Computed values

Crystal	Theory	Remark	E_f [CH₄(g)/NH₃(g)/H₂(g) reference] [eV]
CH₂NH₂ on Ru(0001)	optB88-vdW//rev-vdW-DF2	the same calculation in rev-vdW-DF2 missed its lab check	0.15